[r2SCAN+rVV10] AgSe2 (Pa-3): net magnetic moment = 0.00 μB/atom
[r2SCAN+rVV10] ordered Cu2CdSn0.875Ge0.125Te4 (#121): net magnetic moment = 0.00 μB/atom
[DFT (r2SCAN)] Ag2HgSiO4 (#42): net magnetic moment = 0.00 μB/atom
[hybrid DFT (HSE06)] GaV3O8 (#8): net magnetic moment = 0.00 μB/atom
[vdW-DF-cx] SbTeS2 (#1): net magnetic moment = 0.00 μB/atom
[DFT (r2SCAN)] cryolite-type potassium hexafluoroyttrate (#14): net magnetic moment = 0.00 μB/atom
[r2SCAN+rVV10] SrCoGe3 (#107): net magnetic moment = 0.00 μB/atom
[DFT (r2SCAN)] Ba3Ir2Ga (#14): net magnetic moment = 0.00 μB/atom
[DFT (r2SCAN)] Ni15Zn4Al (#123): net magnetic moment = 0.34 μB/atom
[DFT (r2SCAN)] PrHfPt (#129) (remark: 4f moments left out): net magnetic moment = 0.00 μB/atom
[DFT (r2SCAN)] Ca2NiGa (#160): net magnetic moment = 0.00 μB/atom
[DFT (r2SCAN)] Mg8FeAl15O32 (#166) (remark: the magnetic order is undecided): net magnetic moment = 0.09 μB/atom